First-principles data

According to HSE06, elemental iron (Fe) (R-3m) has an average DOS within approximately ±0.2 eV of the Fermi level of 0.829 states/eV per atom and a mean carrier speed at the Fermi energy of 4.665 10⁵ m/s. According to HSE06, the (110) surface of La2CrGa6 (Fm-3m) (6.3 Å film) (remark: not the ground state) has an average DOS within approximately ±0.2 eV of the Fermi level of 0.388 states/eV per atom, a degree of spin polarisation around EF of 1.66 % and a maximum site-projected spin moment of 3.974 μ_B. At the AM05 level, a (0001) film of Pd3Cu (about 9 Å thick) shows an average DOS within approximately ±0.2 eV of the Fermi level of 1.221 states/eV per atom. According to PBEsol, a slab cut parallel to the (110) plane of Ta2NbRu2Cu (approximately 8 Å thick, with Ir on the outermost Ru sites) has an average DOS within approximately ±0.2 eV of the Fermi level of 0.731 states/eV per atom.